First-principles data

PBEsol predicts that neutral Al_La in Al3Zn4CuLa2 in P-4m2 (30-atom cell, chemical potentials of the pure elements) has an E_form of 3.2 eV.
HSE06 predicts that a neutral Rh-on-Ni antisite in Mg4Rh3Ni in R-3m (32-atom cell, from the pure elements) (remark: doubtful: it includes the strain energy of another functional's geometry) has an E_form of -0.6 eV.
r2SCAN gives neutral Al_As in Al4P2AsSb in I-4 (40-atom cell, chemical potentials of the pure elements) an E_form of 3.8 eV.
HSE06 gives neutral Hf_i in RhIr5Hf6 in P-1 (24-atom cell, chemical potentials of the pure elements) (remark: doubtful: it includes the strain energy of another functional's geometry) an E_form of 5.9 eV.
PBEsol predicts that neutral V_O (4-fold site) in caesium diuranate in C2/m (33-atom cell, chemical potentials of the pure elements) has an E_form of 4.2 eV.
HSE06 predicts that a neutral Se vacancy (next to 2 Cd and 2 Zn) in Mg2CdZn2Se5 in I-4m2 (30-atom cell, from the pure elements) (remark: doubtful: it includes the strain energy of another functional's geometry) has an E_form of 3.1 eV.
LDA gives neutral V_O (next to 1 Nb and 1 Ti) in Ti2NbBa3O9 in P-3m1 (30-atom cell, chemical potentials of the pure elements) (remark: doubtful: it includes the strain energy of another functional's geometry) an E_form of 6.9 eV.
PET-OMAD-S+D3(BJ) (machine-learned potential) gives neutral H_i in Al2Ga6Se5S3 in P3m1 (48-atom cell, chemical potentials of the pure elements) (remark: doubtful) an E_form of 0.9 eV.
r2SCAN+SOC predicts that neutral Ta_Nb in Nb3TaCa3N8 in R-3m (30-atom cell, chemical potentials of the pure elements) (remark: doubtful: it includes the strain energy of another functional's geometry) has an E_form of -0.3 eV.
PBEsol gives neutral Cd_Hg in HgCd5S3Se3 in P3m1 (48-atom cell, chemical potentials of the pure elements) an E_form of -0.8 eV.
MS1 predicts that a neutral Al vacancy in Sr2AlGeAs in P-1 (30-atom cell, from the pure elements) (remark: doubtful: it includes the strain energy of another functional's geometry) has an E_form of 1.1 eV.
PBEsol gives neutral V_Pd (next to 3 Tl and 6 Y) in TlPdY in P31m (27-atom cell, chemical potentials of the pure elements) an E_form of 1.8 eV.
r2SCAN gives neutral V_Ni in NiMnCa3O6 in R-3c (44-atom cell, chemical potentials of the pure elements) (remark: not the ground state; doubtful: the run may have ended in a false, metastable or unconverged electronic or spin state) an E_form of 3.3 eV.
PBEsol predicts that a neutral Ba interstitial in Ba4CaAl5Sn in P-6m2 (33-atom cell, from the pure elements) has an E_form of 2.0 eV.
rVV10 gives neutral V_Ca in HgCa2Br6 in C2/m (27-atom cell, chemical potentials of the pure elements) an E_form of 7.8 eV.
PBEsol predicts that neutral V_Y (16-fold site) in Al2AgY in C2/m (36-atom cell, chemical potentials of the pure elements) has an E_form of 2.9 eV.
PBEsol predicts that a neutral Zr-on-Al antisite in ZrCr2Al4 in I4/mmm (28-atom cell, from the pure elements) has an E_form of 1.5 eV.
r2SCAN gives neutral Mg_Pd (next to 8 Pd and 4 Sc) in Pd6ScMg in P4/mmm (32-atom cell, chemical potentials of the pure elements) an E_form of -0.5 eV.
r2SCAN+D3(BJ) gives neutral In_Sb in GaIn3As3Sb in P1 (32-atom cell, chemical potentials of the pure elements) (remark: doubtful: it includes the strain energy of another functional's geometry) an E_form of 1.5 eV.
PBEsol gives a neutral La vacancy (next to 12 Cu and 4 La) in La3Cu8Zn in P3m1 (36-atom cell, from the pure elements) an E_form of 0.9 eV.
PBEsol predicts that neutral V_Al (site 3 of 3) in Al9Mg5 in R-3m (56-atom simulation cell, Mg-rich chemical potentials) (remark: doubtful) has an E_form of 0.6 eV.
LDA predicts that a neutral O vacancy (site 3 of 3) in SrZnB2O5 in C2 (27-atom cell, from the pure elements) (remark: doubtful: it includes the strain energy of another functional's geometry) has an E_form of 5.7 eV.
PBEsol predicts that neutral V_Nb (15-fold site) in Sn2GaNb5 in C2/c (32-atom cell, chemical potentials of the pure elements) has an E_form of 2.3 eV.
optPBE-vdW predicts that a neutral Ag-on-Rb antisite in RbKAgP in Amm2 (32-atom cell, from the pure elements) (remark: doubtful: it includes the strain energy of another functional's geometry) has an E_form of 1.3 eV.
HSE06 predicts that neutral V_K in TaZrK2O6 in Fm-3m (30-atom cell, chemical potentials of the pure elements) (remark: doubtful: it includes the strain energy of another functional's geometry) has an E_form of 5.5 eV.
r2SCAN predicts that neutral Vac_Zr in Ru5V4Zr in P4/mmm (40-atom cell, chemical potentials of the pure elements) has an E_form of 3.1 eV.
PET-OMat-S (machine-learned potential) predicts that neutral V_Ga (site 3 of 3) in Al2Ga6As7Sb in Pmm2 (32-atom cell, chemical potentials of the pure elements) has an E_form of 2.7 eV.
HSE06 predicts that a neutral Rh vacancy (site 1 of 2) in Rh3Pt in I4/mmm (32-atom cell, Pt-rich) (remark: doubtful: it includes the strain energy of another functional's geometry) has an E_form of 1.9 eV.
r2SCAN gives neutral V_Si (9-fold site) in Ru2Zr3Si4 in C2/m (27-atom cell, chemical potentials of the pure elements) an E_form of 3.3 eV.
r2SCAN gives neutral V_Al in Al2SrAs2 in R-3m (35-atom cell, chemical potentials of the pure elements) an E_form of 2.4 eV.
r2SCAN gives a neutral Sb vacancy (site 1 of 7) in In2Ga5Sb7 in R3m (42-atom cell, from the pure elements) (remark: doubtful) an E_form of 3.3 eV.
vdW-DF2 predicts that neutral V_Ga (site 1 of 3) in SnGa4Pd3Ba2 in C222 (30-atom cell, chemical potentials of the pure elements) (remark: doubtful: it includes the strain energy of another functional's geometry) has an E_form of 0.4 eV.